crystal & symmetry & functional & formation energy [eV atom⁻¹] \\
\hline
Li$_3$YPt$_2$In$_2$ & R-3m & r2SCAN meta-GGA & -0.72 \\
Ti$_7$Nb$_2$N$_9$ & R-3m & r2SCAN meta-GGA & -1.80 \\
GaHfTaN$_4$ & Imma & r2SCAN meta-GGA & -1.19 \\
PbGe$_{24}$Si$_{11}$O$_{72}$ & P1 & r2SCAN meta-GGA & -2.08 \\
Fe$_3$AlGeSi$_2$ & Pmma & r2SCAN meta-GGA & -0.19 \\
BaPt$_5$Si & P4/mmm & r2SCAN meta-GGA & -0.40 \\
Pa$_2$Sc$_6$C$_7$ & Fm-3m & r2SCAN meta-GGA & -0.63 \\
Ca$_6$HfO$_8$ & Fm-3m & HSE06 hybrid DFT & -3.15 \\
Ti$_2$V$_5$W$_2$Cd$_5$ & P4/mmm & r2SCAN meta-GGA & -0.01 \\
Li$_2$SrCaMgSiN$_4$ & P2$_1$/m & HSEsol & -0.98 \\
KLaBiScO$_6$ & Pc & r2SCAN meta-GGA & -2.55 \\
ScGa$_3$O$_6$ & Cm & r2SCAN meta-GGA & -2.50 \\
CaHf2Ti2N5 & C2/m & r2SCAN meta-GGA & -1.79 \\
LiYMg7Zn15N16 & P3m1 & r2SCANh & -0.41 \\
Hf$_3$AlN & Cmcm & r2SCAN meta-GGA & -1.05 \\
IrGa$_{32}$As$_7$P$_{24}$ & P-43m & r2SCANh & -0.49 \\